First-principles data

crystal  space group  case  method  remark  result
NbWS₂Te₂  -  Vac_W (q = 0) center in a sheet, 36-atom host supercell, chemical potentials taken from the elemental phases  DFT-PBEsol  -  defect formation energy 3.17 eV
Hf₂Mo₃Si₄  P2₁/c, no. 14  (010) face, 10.0 Å thick film  DFT-HSE06  -  average DOS within approximately ±0.2 eV of the Fermi level 0.338 states/eV per atom
Mn₃Sn₂  R-3m, no. 166  (10-11) face, 8.9 Å thick film  DFT-PBEsol  not the ground state; doubtful: the cells may be in different spin or electronic states, so their differences needn't come from the stated change  spin polarisation of the electronic states near the Fermi level 27.08 %; highest spin moment of any atom 2.021 μB
La₃Zn₂Ga  Cmmm, no. 65  -  r2SCAN+D3(BJ)  -  ΔEf -0.42 eV atom⁻¹